compound & symmetry & case & method & theoretical minimum direct energy gap [eV] \\
\hline
cubic Ag2HfSeO6 & No. 225 & on the lattice of Ag2HfTeO6 & QSGW & 3.284 \\
rhombohedral Pb4STe3 & No. 166 & - & DFT-PBEsol & 0.368 \\
C6H8I4Hg2N2 & P-1 & at 8 GPa & HSE12 & 2.606 \\
trigonal HfSnS4 & No. 164 & - & HISS+SOC & 2.872 \\